DFT results

*COOH → *COH + *O over Mo(110) by RPBE//rev-vdW-DF2 (remark: not checked against measurements) -> reaction energy (each species adsorbed separately) -1.48 eV